| Crystal | Case | Theory | off-center displacement of Sr [Å] |
|---|---|---|---|
| Ge | substitutional strontium dopant, relaxed off-site Sr, interstitial–vacancy-like configuration, defect charge -2 | r2SCAN meta-GGA | 1.09 |